Simulation summary

monoclinic Fe2O12S3
functional: r²SCAN+U
calculated minimum direct band gap: 2.57 eV

CsN2O6 in C2/c, no. 15
functional: r²SCAN
total magnetic moment per atom: 0.11 μB per atom